Task: estimate the r2SCAN-L result for a neutral Si vacancy (next to 2 Ge and 2 Si) in Ge2SiC (space group Pm) (24-atom cell, from the pure elements) (remark: doubtful: it includes the strain energy of another functional's geometry).
Answer: formation enthalpy 1.26 eV

Q: What does MACE-MPA-0 (machine-learned potential) give for a neutral H interstitial in HfTaSnSe6 (space group Cm) (27-atom cell, from the pure elements) (remark: doubtful: it includes the strain energy of another functional's geometry)?
A: The formation enthalpy is 0.43 eV.

Q: What does hybrid DFT (HSE06) give for the intermetallic Ti2ZnAl3 (10-10) surface (space group #194) (t_film = 8.9 Å)?
A: The N(E) within ~0.2 eV of E_F is 0.600 states/eV per atom.

Task: estimate the r2SCANh result for a Nb dopant on a Ti site (Nb_Ti) in ZrTiSi2O8 (space group #8) (substituted fraction x = 1/4).
Answer: calculated largest spacing between adjacent energy levels near the Fermi level 3.925 eV, calculated gap between the highest occupied and lowest unoccupied levels 0.000 eV, net spin magnetic moment per cell 1 μ_B and maximum site-projected spin moment 0.326 μ_B

Q: What does PET-OMat-S (machine-learned potential) give for the manganese cobalt silicide Mn3CoSi (space group #198)?
A: The volume per atom is 11.6 Å3/atom.

Q: What does DFT (r2SCAN) give for intermetallic Ni3In2 (space group #194)?
A: The N(E) within ~0.4 eV of E_F is 0.556 states/eV per atom.

Task: estimate the DFT (LDA) result for a sheet of HfZrS2Se2.
Answer: EA 5.41 eV

Task: estimate the DFT-PBEsol result for the InAlAsSb (100) surface (space group #59) (t_film = 22.5 Å).
Answer: mean nearest-neighbour distance 2.716 angstrom, vertical distance between the film's topmost and bottommost nuclei 20.88 angstrom and minimum distance between any two atoms 2.503 angstrom

Q: What does PET-OMat-S+D3(BJ) (machine-learned potential) give for GaAl4N5 (space group I-4)?
A: The minimum optical phonon frequency ω_min at the Γ point (imaginary modes negative) is 245.4 cm-1.

Q: What does hybrid DFT (HSE06) give for Te substituting for Ir in Ba2IrO4 (space group I4/mmm) (1 in 5)?
A: The N(E) within ~0.4 eV of E_F is 0.197 states/eV per atom.

Task: estimate the DFT (r2SCAN) result for a N dopant on an O site (N_O) (2-fold site) in BaVO3Cl (space group #62) (substituted fraction x = 1/24).
Answer: substitutional energy 5.06 eV

Task: estimate the DFT (r2SCAN) result for a (010)-oriented surface of manganese tantalum oxide Mn2Ta2O7 (space group #12) (t_film = 8.9 Å) (remark: not the ground state).
Answer: calculated bandgap 2.64 eV

Task: estimate the DFT-PBEsol result for intermetallic Co2Ag (space group #164) (remark: without LO-TO splitting).
Answer: highest-frequency Γ mode without LO–TO splitting 302 cm-1

Task: estimate the GAM result for Ga5PAs3Sb (space group R3m) (remark: doubtful: it includes the strain energy of another functional's geometry).
Answer: heat of formation -0.22 eV atom⁻¹

Q: What does DFT (r2SCAN) give for a Br dopant on a Te site (Br_Te) (4-fold site) in chromium vanadium telluride Cr4VTe8 (space group #164) (substituted fraction x = 1/16)?
A: The N(E) within ~0.4 eV of E_F is 0.382 states/eV per atom, the spin polarisation in the vicinity of the Fermi level is 68.44 %, the net spin magnetic moment per cell is 27.48 μ_B and the maximum site-projected spin moment is 3.387 μ_B.

Task: estimate the DFT (r2SCAN) result for the intermetallic La2Ni2Ga (110) surface (space group #65) (t_film = 11.3 Å).
Answer: workfunction 2.41 eV

Task: estimate the DFT (r2SCAN) result for neutral In on the Cu site (In_Cu) in copper indium telluride CuInTe2 (space group #160) (supercell size: 28 atoms).
Answer: N(E) within ~0.4 eV of E_F 0.273 states/eV per atom

Task: estimate the hybrid DFT (HSE06) result for the MgZn3S3Se (11-20) surface (space group #156) (t_film = 9.7 Å).
Answer: calculated E_g^dir 3.413 eV

Q: What does DFT-PBEsol give for a Bi dopant on a S site (Bi_S) in Ag3AsS4 (space group #121) (substituted fraction x = 1/32) (remark: doubtful: the moment doesn't fit the electron count, so bands are partly filled on this k-mesh)?
A: The net spin magnetic moment per cell is 0.740 μ_B and the maximum site-projected spin moment is 0.143 μ_B.

Task: estimate the DFT (LDA) result for the (110) surface of AgAlO2 (space group I-42d) (8.7 Å film).
Answer: EA 5.14 eV

Q: What does optB88-vdW give for a neutral O interstitial defect (O_i) in intermetallic MoPd9Ag2 (space group #123) (supercell size: 24 atoms)?
A: The N(E) within ~0.4 eV of E_F is 0.813 states/eV per atom.

Task: estimate the SCAN+rVV10 result for the intermetallic BaYPd2Ga2 (11-20) surface (space group #164) (t_film = 9.0 Å) (remark: doubtful: it includes the strain energy of another functional's geometry).
Answer: surface formation energy 1.12 J/m²

Task: estimate the DFT (r2SCAN) result for the intermetallic MgNbRuAl (110) surface (space group #216) (t_film = 17.7 Å).
Answer: surface formation energy 2.03 J/m²

Q: What does MACE-MPA-0 (machine-learned potential) give for intermetallic Co2AgNi6Cu6 (space group #42)?
A: The transverse sound velocity v_t of the polycrystalline aggregate is 2.668 km/s and the elastic-constant Debye temperature T_D is 390.5 K.

Task: estimate the DFT (r2SCAN) result for the barium copper phosphide Ba2Cu6P3 (space group #189).
Answer: lattice parameter along the a axis 7.849 angstrom and cell length c 4.128 angstrom

Task: estimate the DFT (r2SCAN) result for intermetallic CoPt4Cu7 (space group #10).
Answer: heat of formation -0.11 eV atom⁻¹

Task: estimate the HISS result for a vanadium dopant on a Mo site (next to 2 N) in Ta3Mo3CN3 (space group #99) (substituted fraction x = 1/12).
Answer: N(E) within ~0.4 eV of E_F 0.289 states/eV per atom

Task: estimate the hybrid DFT (HSE06) result for the intermetallic AgCu9 (110) surface (space group #83) (t_film = 12.2 Å).
Answer: workfunction 4.16 eV

Q: What does vdW-DF-cx give for a Ge dopant on a Ga site (Ge_Ga) in intermetallic LaRu2Ga3 (space group #191) (substituted fraction x = 1/18) (remark: doubtful: it includes the strain energy of another functional's geometry)?
A: The substitutional energy is 0.12 eV.

Q: What does PET-OMat-S (machine-learned potential) give for Nb11W (space group Immm)?
A: The heat of formation is 0.00 eV atom⁻¹.

Task: estimate the HISS result for a (100)-oriented surface of lanthanum iron aluminum oxide La2FeAlO6 (space group #87) (t_film = 8.1 Å) (remark: not the ground state; doubtful: it includes the strain energy of another functional's geometry).
Answer: surface formation energy 1.23 J/m²

Q: What does hybrid DFT (HSE06) give for a (101)-cut slab of intermetallic Au2In (thickness of about 9 Å, with substitution of the outermost In by Bi)?
A: The calculated bandgap is 0.00 eV.